Computed values

Q: What does DFT (PBEsol) give for NbTaN (Cm, #8)?
A: The mean atomic volume is 13 Å^3/atom.